Calculated properties

Crystal; Space group; Functional; Incompressibility [GPa]
orthorhombic Ti6CuRu2Zn3; Cmmm, #65; DFT-HSE06; 154